Simulation summary

According to r²SCAN, a (110) slab of LaRhSi$_3$ (I4mm) has a surface energy of 1.3 J m-2.
According to r²SCAN, a (10$\bar{1}$1) slab of AuIn$_3$Pd$_5$ (P6$_3$/mcm) has a surface energy of 1.3 J m-2.
At the r²SCAN level, the (11-20) surface of Ru3Al2Ge (P-3m1) shows a surface energy of 2.2 J m-2.
According to r²SCAN, a (201) slab of La$_8$O$_{24}$Sc$_7$Sr (P$\bar{1}$) has a surface energy of 1.1 J m-2.
At the r²SCAN level, a (110) slab of Be$_4$Ti (I4/mmm) shows a surface energy of 2.4 J m-2.
At the r²SCAN level, a (22$\bar{1}$) slab of C$_2$Hf$_8$N$_3$ (C2/m) shows a surface energy of 2.3 J m-2.
At the r2SCAN+rVV10 level, the (111) surface of CsAg3Te2 (C2/m) shows a surface energy of 0.4 J m-2.
At the r²SCAN level, a (10$\bar{1}$3) slab of B$_2$Gd$_3$Ni$_7$ (P6$_3$/mmc) shows a surface energy of 1.7 J m-2.